Calculations on monoclinic MoLaRa2O6 [C2/m, No. 12] with r2SCAN+U yield a shortest Mo–O bond length of 1.91 angstrom, a shortest La–O bond length of 2.37 angstrom and a shortest Ra–O bond length of 2.92 angstrom. Calculations on rhombohedral ZrBi3Rb3S8 [R-3m, No. 166] with r2SCAN+rVV10 yield a shortest Zr–S bond length of 2.61 angstrom, a shortest Bi–S bond length of 2.81 angstrom and a shortest Rb–S bond length of 3.27 angstrom. With r2SCAN, we obtain for Ba3Ir2Sn4 [C2/m] a shortest Ir–Sn bond length of 2.63 angstrom, a shortest Ba–Ir bond length of 3.45 angstrom and a shortest Ba–Sn bond length of 3.56 angstrom. With r2SCAN+rVV10, we obtain for triclinic C30H28B2N2O4 [P-1, No. 2] a shortest C–H bond length of 1.08 angstrom, a shortest C–N bond length of 1.29 angstrom, a shortest C–O bond length of 1.32 angstrom, a C–C nearest-neighbor distance of 1.38 angstrom and a shortest B–O bond length of 1.44 angstrom. Calculations on tetragonal In3ZrY2 [P4/mmm, No. 123] with r2SCAN yield a shortest Zr–In bond length of 3.15 angstrom and a shortest Y–In bond length of 3.28 angstrom. Calculations on orthorhombic TaTi2Ge6 [C222, No. 21] with r2SCAN yield a Ge–Ge nearest-neighbor distance of 2.64 angstrom, a shortest Ti–Ge bond length of 2.66 angstrom and a shortest Ta–Ge bond length of 2.69 angstrom. Calculations on trigonal MoSn2O6 [P321, No. 150] with r2SCAN+U yield a shortest Mo–O bond length of 2.02 angstrom and a shortest Sn–O bond length of 2.04 angstrom. Calculations on monoclinic MgCuAcSe3 [P21/m, No. 11] with r2SCAN yield a shortest Cu–Se bond length of 2.48 angstrom, a shortest Mg–Se bond length of 2.67 angstrom and a shortest Ac–Se bond length of 3.11 angstrom. With r2SCAN, we obtain for orthorhombic Ga2RbCsAs2O7 [Imm2, No. 44] a shortest As–O bond length of 1.77 angstrom, a shortest Ga–O bond length of 1.80 angstrom, a shortest Cs–O bond length of 2.91 angstrom and a shortest Rb–O bond length of 3.14 angstrom. Calculations on monoclinic IrMg2Ge2 [C2/m, No. 12] with r2SCAN yield a shortest Ir–Ge bond length of 2.44 angstrom, a shortest Mg–Ge bond length of 2.75 angstrom and a shortest Mg–Ir bond length of 2.76 angstrom. With r2SCAN+rVV10, we obtain for orthorhombic CdPrCsSe3 [Cmcm, No. 63] a shortest Cd–Se bond length of 2.61 angstrom, a shortest Pr–Se bond length of 3.00 angstrom and a shortest Cs–Se bond length of 3.60 angstrom. With r2SCAN+rVV10, we obtain for trigonal ScSrCsBr6 [P-31c, No. 163] a shortest Sc–Br bond length of 2.66 angstrom, a shortest Sr–Br bond length of 3.03 angstrom and a shortest Cs–Br bond length of 3.55 angstrom. Calculations on triclinic CoNi2SbO6 [P1, No. 1] with r2SCAN+U yield a shortest Co–O bond length of 1.87 angstrom, a shortest Sb–O bond length of 1.95 angstrom and a shortest Ni–O bond length of 2.01 angstrom. Calculations on YPd2CuAl4 [R-3m] with r2SCAN yield a shortest Cu–Al bond length of 2.47 angstrom, a shortest Pd–Al bond length of 2.52 angstrom and a shortest Y–Al bond length of 3.06 angstrom. Calculations on K2MgMnCl6 [R-3m] with r2SCAN+U+rVV10 yield a shortest Mg–Cl bond length of 2.44 angstrom, a shortest Mn–Cl bond length of 2.49 angstrom and a shortest K–Cl bond length of 3.49 angstrom. With r2SCAN, we obtain for tetragonal Cu3Pt2Pd [P4/mmm, No. 123] a shortest Pd–Cu bond length of 2.62 angstrom and a shortest Pt–Cu bond length of 2.63 angstrom. With r2SCAN, we obtain for orthorhombic GaZn2SrSi [Imm2, No. 44] a shortest Zn–Si bond length of 2.48 angstrom, a Zn–Zn nearest-neighbor distance of 2.57 angstrom, a shortest Zn–Ga bond length of 2.58 angstrom and a shortest Sr–Si bond length of 3.24 angstrom. With r2SCAN, we obtain for cubic Al2Ni6Zr3 [Im-3m, No. 229] a shortest Ni–Al bond length of 2.41 angstrom and a shortest Zr–Ni bond length of 2.68 angstrom. With r2SCAN+rVV10, we obtain for scheelite-type NH4TcO4 a shortest N–H bond length of 1.03 angstrom and a shortest Tc–O bond length of 1.72 angstrom. Calculations on Rb3PaPu2Te6 [C2/m] with r2SCAN+rVV10 yield a shortest Pa–Te bond length of 3.12 angstrom, a shortest Pu–Te bond length of 3.20 angstrom and a shortest Rb–Te bond length of 3.61 angstrom. Calculations on LuAc2SbO7 [Imma] with r2SCAN yield a shortest Sb–O bond length of 2.00 angstrom, a shortest Lu–O bond length of 2.21 angstrom and a shortest Ac–O bond length of 2.36 angstrom. Calculations on orthorhombic HgCeRbTe3 [Cmcm, No. 63] with r2SCAN+rVV10 yield a shortest Hg–Te bond length of 2.80 angstrom, a shortest Ce–Te bond length of 3.21 angstrom and a shortest Rb–Te bond length of 3.66 angstrom. Calculations on Sr2IrIn6 [P-3m1] with r2SCAN yield a shortest Ir–In bond length of 2.72 angstrom and a shortest Sr–In bond length of 3.40 angstrom. Calculations on monoclinic MnScC [C2/m, No. 12] with r2SCAN yield a shortest Mn–C bond length of 1.96 angstrom and a shortest Sc–C bond length of 2.45 angstrom. Calculations on orthorhombic Al6AuPd5 [Cmmm, No. 65] with r2SCAN yield a shortest Pd–Al bond length of 2.61 angstrom and a shortest Au–Al bond length of 2.67 angstrom. With r2SCAN+rVV10, we obtain for orthorhombic NaRb2I3 [Immm, No. 71] a shortest Na–I bond length of 3.27 angstrom and a shortest Rb–I bond length of 3.56 angstrom. Calculations on tetragonal ZnCu2Pd9 [P4/mmm, No. 123] with r2SCAN yield a shortest Pd–Cu bond length of 2.71 angstrom, a Pd–Pd nearest-neighbor distance of 2.71 angstrom and a shortest Pd–Zn bond length of 2.72 angstrom. With r2SCAN+U, we obtain for monoclinic Hg2CuTeO6 [C2/m, No. 12] a shortest Te–O bond length of 1.91 angstrom, a shortest Cu–O bond length of 1.97 angstrom and a shortest Hg–O bond length of 2.15 angstrom. Calculations on orthorhombic VMnMgO4 [C2221, No. 20] with r2SCAN+U yield a shortest V–O bond length of 1.84 angstrom, a shortest Mn–O bond length of 2.01 angstrom and a shortest Mg–O bond length of 2.04 angstrom. With r2SCAN, we obtain for Ni2ZnSi2 [P-3m1] a shortest Ni–Si bond length of 2.24 angstrom and a shortest Ni–Zn bond length of 2.41 angstrom. Calculations on orthorhombic NpIn2SrF8 [Pmmm, No. 47] with r2SCAN yield a shortest Np–F bond length of 2.22 angstrom, a shortest Sr–F bond length of 2.50 angstrom and a shortest In–F bond length of 2.59 angstrom. With r2SCAN, we obtain for cubic Pd2ZrMg [Fm-3m, No. 225] a shortest Mg–Pd bond length of 2.82 angstrom and a shortest Zr–Pd bond length of 2.82 angstrom.